| compound | symmetry | case | functional | remark | result |
|---|---|---|---|---|---|
| Ca2MnO3 | Immm | - | r²SCAN+rVV10 | doubtful | reciprocal of the direction-averaged inverse hole effective mass 5.838 m_e |
| Ba₃La₃LuO₉ | No. 146 | - | DFT-r2SCAN | - | reciprocal of the direction-averaged inverse hole effective mass 1.530 m_e |
| NaHg₂GaS₄ | No. 40 | - | DFT-PBEsol | doubtful | reciprocal of the direction-averaged inverse hole effective mass 0.368 m_e |
| Rb₂Na₂Li₂SbP | No. 6 | - | rev-vdW-DF2+U | - | reciprocal of the direction-averaged inverse hole effective mass 1.421 m_e |
| CFN | No. 107 | - | r²SCAN+D4 | doubtful | reciprocal of the direction-averaged inverse hole effective mass 3.978 m_e |
| NaAuCl₄ | No. 15 | - | DFT (LDA) | - | reciprocal of the direction-averaged inverse hole effective mass 2.139 m_e |
| xenon | No. 229 | - | mTASK | doubtful | reciprocal of the direction-averaged inverse hole effective mass 2.792 m_e |
| BaSr₃SeTe₃ | No. 38 | under biaxial strain of +1% in the (010) plane | DFT-r2SCAN | - | reciprocal of the direction-averaged inverse hole effective mass 0.447 m_e; energy relative to the unstrained structure 1.987 meV/atom; mean in-plane stress (negative in compression) 0.864 GPa |
| Fr₂TeCl₆ | No. 225 | under biaxial strain of +1.6% in the (110) plane | DFT-r2SCAN | doubtful | reciprocal of the direction-averaged inverse hole effective mass 2.498 m_e |
| C₈H₁₀ClNO | No. 2 | - | rVV10 | doubtful | reciprocal of the direction-averaged inverse hole effective mass 2.408 m_e |
| Cd₂Zn₂TeS₃ | No. 8 | - | GLLB-SC | - | reciprocal of the direction-averaged inverse hole effective mass 0.316 m_e |
| TaNiGa | No. 216 | - | DFT-PBEsol | doubtful: the gap is so narrow that the bands may be inverted | reciprocal of the direction-averaged inverse hole effective mass 0.172 m_e |
| scandium oxide bromide | No. 12 | - | r²SCAN+D3(BJ) | doubtful | reciprocal of the direction-averaged inverse hole effective mass 1.319 m_e |
| A-type Y2O3 | P-3m1 | -3% uniaxial strain along [11-20] | DFT-r2SCAN | - | reciprocal of the direction-averaged inverse hole effective mass 0.949 m_e; energy relative to the unstrained structure 3.344 meV/atom; uniaxial stress (tension positive) -2.482 GPa |
| tetragonal calcium titanium trioxide | No. 140 | - | DFT-HSE06 | doubtful | reciprocal of the direction-averaged inverse hole effective mass 1.724 m_e |
| Al₂GeSe | No. 122 | under biaxial strain of -2.4% in the (001) plane | optB88-vdW | - | reciprocal of the direction-averaged inverse hole effective mass 0.478 m_e; energy relative to the unstrained structure 7.898 meV/atom; mean in-plane stress (negative in compression) -2.187 GPa |
| Ga4Al3PAs6 | R3m | - | DFT-r2SCAN | - | reciprocal of the direction-averaged inverse hole effective mass 0.202 m_e |
| Ca₂MgTe₃ | No. 71 | - | DFT-r2SCAN | - | reciprocal of the direction-averaged inverse hole effective mass 0.388 m_e; GH 26.73 GPa; VRH Young's modulus 66.32 GPa; polycrystalline Poisson's ratio ν (Hill average) 0.240; longitudinal sound velocity vl (polycrystalline) 4.209 km/s |
| Sn3Si3N8 | C2 | +0.5% uniaxial strain along [001] | DFT-PBEsol | - | reciprocal of the direction-averaged inverse hole effective mass 1.438 m_e; energy relative to the unstrained structure 0.117 meV/atom; uniaxial stress (tension positive) 0.695 GPa |
| Hf₂SnSSe₅ | No. 8 | - | r²SCAN+D3(BJ) | - | reciprocal of the direction-averaged inverse hole effective mass 0.527 m_e |
| C₄H₁₆B₅NO₁₁ | No. 1 | under biaxial strain of +0.75% in the (001) plane | HSE06+D3 | doubtful | reciprocal of the direction-averaged inverse hole effective mass 8.113 m_e |
| Cd₆TiO₈ | No. 225 | under 6 GPa pressure | DFT-r2SCAN | - | reciprocal of the direction-averaged inverse hole effective mass 0.843 m_e |
| C₁₆H₁₀ZnN₄O₂ | No. 2 | under 4 GPa pressure | r²SCAN+D3(BJ) | - | reciprocal of the direction-averaged inverse hole effective mass 1.643 m_e |
| NiAs-type MgTe | P63/mmc | -1% uniaxial strain along [1-100] | DFT-r2SCAN | - | reciprocal of the direction-averaged inverse hole effective mass 0.427 m_e; energy relative to the unstrained structure 0.565 meV/atom; uniaxial stress (tension positive) -0.686 GPa |
| YI3 | - | sheet, on the lattice of NpI3 | DFT-PBEsol | - | reciprocal of the direction-averaged inverse hole effective mass 0.676 m_e |
| β-tridymite SiO2 | P63/mmc | +2.4% shear strain between [1-100] and [0001] | GLLB-SC | doubtful | reciprocal of the direction-averaged inverse hole effective mass 1.677 m_e |
| Ga2SnGeO7 | Cm | on the lattice of In2SnGeO7 | DFT-r2SCAN | doubtful | reciprocal of the direction-averaged inverse hole effective mass 1.875 m_e |
| barium orthothiosilicate | No. 40 | - | DFT (LDA) | - | reciprocal of the direction-averaged inverse hole effective mass 1.173 m_e |
| C₆H₆N₂O₂ | No. 33 | under 4 GPa pressure | rVV10 | doubtful | reciprocal of the direction-averaged inverse hole effective mass 5.551 m_e |
| Rb₃KZn₂Pb₂ | No. 6 | under biaxial strain of -2.25% in the (001) plane | DFT-r2SCAN | - | reciprocal of the direction-averaged inverse hole effective mass 1.321 m_e; energy relative to the unstrained structure 1.563 meV/atom; mean in-plane stress (negative in compression) -0.249 GPa |
| h-boron nitride | No. 194 | +1.5% uniaxial deformation along [11̄00] | non-SCC DFTB+LJ (tight binding) | doubtful | reciprocal of the direction-averaged inverse hole effective mass 0.960 m_e |
| LiCdBN₂ | No. 119 | - | AM05+U | - | reciprocal of the direction-averaged inverse hole effective mass 0.897 m_e; GH 19.74 GPa; VRH Young's modulus 54.67 GPa; elastic stiffness coefficient c11 105.9 GPa; elastic stiffness coefficient c12 50.92 GPa |